Ba4Bi3 (#220), r2SCAN-relaxed structure / PBEsol + Boltzmann transport with a constant mean free path (remark: the same calculation in r2SCAN missed its lab check; without dispersion, so weakly bound layers or chains may lie too far apart) / apparent carrier density from the size of the mean Hall coefficient at 295 K 0.431 ×10²² cm⁻³ / Hall mobility at 295 K per nm of mean free path 3.21 cm²/(V s)
gaseous GaH(OMe)2⁺, doublet, rearranged, cation of: hydridodimethoxogallium / ωB97X-D3(BJ) / zero-point energy 2.436 eV
polar Pca2₁ phase of HfO2 with 6.25 cat.% Ti, (111)-oriented film, ε = -3% (biaxial), one Hf30Ti2O64 special quasirandom structure, monodomain, x1 along the long cell axis, x3 along P referenced to fluorite / r²SCAN+rVV10 (remark: not checked against measurements) / piezoelectric constant d33,f of a clamped film (along its normal) -2.51 pm/V
clean Si(001)-2×1, with its top layer of Bi, reaction 2 Bi (top layer) → Bi2(g) + a dimer vacancy (desorption of a group V dimer) at the two atoms of one dimer (bare Bi and bare Bi), 2.36 nm² cell / rev-vdW-DF2//r²SCAN+rVV10 (remark: not checked against measurements; for the first to leave a perfect terrace; its electronic state is in doubt) / reaction energy (to the separated products) 3.14 eV
NH2/NH-terminated amorphous Si3N4 (4.3 NH2/nm², 4.3 NH/nm²), reaction N-H* + MoO2Br2 → N-MoOBr2(OH)*, 1.16 nm² supercell / optB88-vdW//r²SCAN+rVV10 (remark: r2SCAN+rVV10 missed its lab check on barriers; a lower path may exist; its edge-sharing tetrahedra may be unusually reactive; one patch of a glass that a learned potential made; the slab has a lower form) / activation barrier (from the adsorbed state) 0.92 eV / transition-state energy (relative to the separated reactants) -0.61 eV
ZrO2 (polar orthorhombic, Pca2_1) co-doped with Al on 12.5% and Ge on 6.25% of cation sites, with charge-compensating vacancies on 3.12% of the O sublattice, mechanically free, single Zr26Al4Ge2O62 SQS, monodomain, long axis as 1, polarization as 3, sign of P taken from the fluorite reference / LDA (remark: not checked against measurements; the polar phase is strongly distorted; uncertain, as one strain is very soft) / piezoelectric constant d33 -6.5 pm/V / piezoelectric constant d31 -0.2 pm/V / piezoelectric constant d32 -3.6 pm/V / piezoelectric constant d15 9.4 pm/V / piezoelectric constant d24 21.9 pm/V
the aqueous oxidation of the Al-Sb bond of Al(OH)2(H2O)-SbH2 (a cluster model of AlSb) by Br2, 3 further explicit waters, etchant at 1 mol/L, one-step oxidation / r²SCAN-D4/SMD//B3LYP-D4 (remark: this method missed its lab check; the change with temperature is unreliable; the metal has fewer neighbors than in many solids, so may react far more easily than its film; the metal may hold too few waters; ωB97M-V's barriers on metals are below measured ones) / log10 of the Eyring rate per bond in s⁻¹ (80 °C, 1 mol/L of etchant) 7.4
SiHCl* dissociation to SiH* + Cl* over the hexagonal MoSi2(10-11) surface with Si termination / harmonic transition-state theory on RPBE//rev-vdW-DF2 (remark: the saddle has no imaginary mode on a rigid slab; the surface itself rearranges) / log10 of the forward rate constant in s⁻¹ (200 °C) 7.6 / log10 of the forward rate constant in s⁻¹ (300 °C) 8.4 / log10 of the forward rate constant in s⁻¹ (400 °C) 8.9 / log10 of the backward rate constant in s⁻¹ (300 °C, per site at unit coverages) 5.6